| formula | symmetry | system | method | remark | result |
|---|---|---|---|---|---|
| Mg4RhPd2Au | No. 166 | - | HSE06 | - | density of states within about 0.2 eV of the Fermi level 0.348 states/eV per atom |
| Hf4Co7Ge6 | No. 229 | Nb substituting for Hf (Nb_Hf), substitution level 1/8 | HISS | doubtful: the cells may be in different spin or electronic states, so their differences needn't come from the stated change | density of states within about 0.4 eV of the Fermi level 0.236 states/eV per atom |
| Ba3RuN3(0001) surface | No. 176 | 10.9 Å thick film | HISS | doubtful: the gap is so narrow that the bands may be crossed or inverted | computed band gap 0.04 eV |
| BaAg2Zn2 | No. 139 | - | HSE06 | - | density of states within about 0.2 eV of the Fermi level 0.399 states/eV per atom |
| SrCaSn2O6 | No. 31 | N substituting for O (N_O) (site 4 of 4), substitution level 1/24 | WC | - | net spin moment of the cell 1 μB; largest spin moment on one atom 0.803 μB |
| Cu2Al | P-3m1 | - | HISS | - | density of states within about 0.2 eV of the Fermi level 0.173 states/eV per atom |
| HfGeSi2O8(010) surface | No. 35 | 9.5 Å thick film | PBEsol | - | electron affinity 4.71 eV |
| K2FeGeTe4 | No. 121 | Cu substituting for Fe (Cu_Fe), substitution level 1/4 | r2SCAN | - | net spin moment of the cell 13 μB; largest spin moment on one atom 3.572 μB |